## amorphous SiO2 surface with an OH density of 4.1 nm⁻², reaction O-H* + Hf(NMe2)4 → O-Hf(NMe2)3* + HNMe2 (Hf(NMe2)4 = tetrakis(dimethylamido)hafnium) at a full inhibitor layer of acetic acid (bound by AcOH + OH* → C2H3O2* + H2O; 3.4 per nm²), 1.45 nm² periodic slab, gas held at 10 Pa
transition-state theory on rev-vdW-DF2//r2SCAN+rVV10 results
remark: not checked against measurements; from a constrained structure, not a true saddle; one patch of a glass that a learned potential made; the slab has a lower form; with estimated vibrations
log10(net TOF / s⁻¹) at 150 °C, without competing reactions: -10.1
log10(net TOF / s⁻¹) at 250 °C, without competing reactions: -9.2
log10(net TOF / s⁻¹) at 350 °C, without competing reactions: -8.5